DFT results

* O interstitial near the SiO₂/4H-SiC(112̄0) interface, 1.7 Å into the 4H-SiC from interface 2, bonded to 3 Si at charge +2, bonded to 1 C + 1 Si at charge -2: HISS (remark: one site in one model; a metastable level in HSE06; includes a wider rearrangement of the stack; the defect moves or rebonds away from this site; not converged with the cell's size; the same calculation in HSE06 missed its lab check) thermodynamic transition level ε(+2/+1) relative to the 4H-SiC valence band maximum 1.70 eV